[HSE06] Sc4GeTe4 (110) (C2/m), 7.6 Å slab: IP = 4.98 eV
[HSEsol] Ti2TaRu6Al3 intermetallic (P-3m1), neutral point defect V_Al (site 2 of 2), supercell of 36 atoms: D(E) averaged from about 0.4 eV below to about 0.4 eV above EF = 0.536 states/eV per atom
[vdW-DF-cx] Pt4GaSi (platinum gallium silicide) (P4/mmm), neutral point defect Si_Pt, supercell of 24 atoms: D(E) averaged from about 0.4 eV below to about 0.4 eV above EF = 0.357 states/eV per atom
[r2SCAN] MgRh2Bi4 intermetallic (R-3m), point defect Pb_Mg, 1 in every 4 substituted: substitution energy = 0.93 eV
[r2SCAN+rVV10] CrMo2CN2 (P-6m2), Se substituting for N, 1 in 8: D(E) averaged from about 0.4 eV below to about 0.4 eV above EF = 0.323 states/eV per atom, spin polarization around the Fermi energy = 42.13 %, total spin moment ms of the cell = 9.5 μB, maximum local spin moment = 2.896 μB
[r2SCAN] TlInTiF6 (Cm), neutral F vacancy (site 3 of 4), 36-atom cell: total spin moment ms of the cell = 1 μB, maximum local spin moment = 0.541 μB
[rev-vdW-DF2] Ta5CdS12 (tantalum cadmium sulfide) (P-62m), dopants on nearby sites (remark: doubtful: it includes the strain energy of another functional's geometry): pair interaction energy (negative = attractive) = 0.214 eV
[PET-MAD-S 1.6 (machine-learned potential)] In3Te2 (indium telluride) (R-3m): mean atomic volume = 30.7 Å³ per atom
[r2SCAN+SOC] NiIn3 intermetallic (P4_2/mnm), point defect Cd_In (6-fold site), 1 in every 24 substituted (remark: doubtful: it includes the strain energy of another functional's geometry): substitution energy = -0.10 eV
[r2SCAN] Si (100) (C2/m), H-passivated thin film, t = 12.0 Å: γ (relative to bulk and molecular H2) = 0.059 J m-2
[HSE06] Zn4CdS2Te3 (010) (Cm), 8.3 Å slab: calculated band gap Eg = 2.79 eV
[PBEsol] SnMg3SSe3 (Cm): ΔHf = -1.05 eV/atom
[r2SCAN+D3(BJ)-ATM] V4Pd (Fmmm), (010) surface, 4.2 Å film: D(E) averaged from about 0.2 eV below to about 0.2 eV above EF = 1.089 states/eV per atom
[HSE06] CuNiIrS4 (copper nickel iridium sulfide) (Imma), point defect Rh_Ir, 1 in every 4 substituted (remark: doubtful: the average over energy may be far from the value at the Fermi level itself, and can even change the other way): D(E) averaged from about 0.4 eV below to about 0.4 eV above EF = 0.210 states/eV per atom
[PBEsol] Ni7AgAu4In4 intermetallic (P-43m) (remark: doubtful): RI at 589 nm = 2.386, RI at 193 nm = 1.445
[r2SCAN] Nb2Pd2Pt intermetallic (Cmcm): D(E) averaged from about 0.4 eV below to about 0.4 eV above EF = 0.696 states/eV per atom, energy of mixing ΔE_mix (reference states: Nb2Pt3 and Nb2Pd3, both in space group I4/mmm) = 18.36 meV/atom
[SevenNet-l3i5 (machine-learned potential)] CaZrNb2O8 (I-4m2): second-order elastic constant C11 = 203.0 GPa, second-order elastic constant C12 = 70.98 GPa, second-order elastic constant C13 = 79.02 GPa, second-order elastic constant C33 = 254.8 GPa, second-order elastic constant C44 = -7.40 GPa, frequency of the highest optical mode at Γ in the computed cell = 878.2 cm-1
[HSE06] LaCuO3 (lanthanum copper oxide) (R-3c), point defect Pb_Cu, 1 in every 8 substituted (remark: doubtful: the cells may differ in a second way, such as a distortion that only some of them made, so their differences needn't come from the stated change): D(E) averaged from about 0.4 eV below to about 0.4 eV above EF = 0.101 states/eV per atom
[PBEsol] FeCo3 (I4/mmm): lowest optical phonon frequency at Γ (imaginary shown as negative) = 152.8 cm-1
[BEEF-vdW] Cd2Zn3S5 (cadmium zinc sulfide) (C2), point defect Hg_Zn (site 2 of 2), 1 in every 9 substituted (remark: doubtful: it includes the strain energy of another functional's geometry): substitution energy = 1.73 eV
[r2SCAN] Au2Ga2Sn intermetallic (P6_3/mmc), point defect Al_Ga, 1 in every 12 substituted: D(E) averaged from about 0.4 eV below to about 0.4 eV above EF = 0.288 states/eV per atom
[PET-MAD-S 1.6 (machine-learned potential)] monoclinic V6C5 (C2/m): compression modulus = 213 GPa
[HISS] Cd5S3Te2 (Cm): calculated maximum bandgap in the neighbourhood of the Fermi energy = 1.027 eV, calculated E_gap (HOMO-LUMO) = 1.027 eV; vs observed: CdS0.6Te0.4 (alloy): optical gap = 1.54 eV (film, direct allowed transition, Tauc plot)
[PBEsol] Y3MnAlS7 (P63), Bi substituting for S (site 3 of 3), 1 in 14 (remark: not the ground state; doubtful: the moment doesn't fit the electron count, so bands are partly filled on this k-mesh): total spin moment ms of the cell = 8.5 μB, maximum local spin moment = 3.744 μB
[r2SCAN] La4Pt3Cu intermetallic (Pmm2), neutral point defect V_Pt (site 1 of 3), supercell of 32 atoms: average outward breathing displacement of the defect's nearest neighbours = 0.044 Å, maximum host-atom displacement Δr_max = 0.104 Å
[rVV10] PtZn3 intermetallic (Pm-3m), neutral point defect H_i, supercell of 32 atoms: D(E) averaged from about 0.4 eV below to about 0.4 eV above EF = 0.263 states/eV per atom
[HSEsol] CaMgAu2 intermetallic, thin (10-10)-oriented layer, ca. 9 Å thick, in the ordered crystal's own setting, outermost Au sites occupied by Zn: calculated band gap Eg = 0.00 eV
[HSE06] Sc3CoZn2 intermetallic (P4/mmm), (110) facet, 9.0 Å slab (remark: doubtful: it includes the strain energy of another functional's geometry): surface energy σ = 1.58 J m-2
[optB88-vdW] In2Ga2PSb3 (Amm2), Ge substituting for Ga (next to 4 Sb), 1 in 8 (remark: doubtful: it includes the strain energy of another functional's geometry): substitution energy = 0.58 eV
[r2SCAN] CaNiAgGe (calcium nickel silver germanide) (P4/nmm), point defect Si_Ge, 1 in every 8 substituted: a-axis length = 3.961 Å, unit-cell parameter c = 10.06 Å, average of the 4 shortest interatomic distances from the doping site = 2.245 Å, ΔV/V (per-atom volumes) = -0.300 %
[LDA] VMo3S5Se3 (Pm), neutral point defect v_Se (site 1 of 3), supercell size: 24 atoms, reference: pure elements (remark: doubtful: it includes the strain energy of another functional's geometry): E_f = 3.06 eV
[HSE06] RaHfO3 (radium hafnium oxide) (Pm-3m), neutral point defect O_i, supercell size: 35 atoms, reference: pure elements (remark: doubtful: it includes the strain energy of another functional's geometry): E_f = 4.37 eV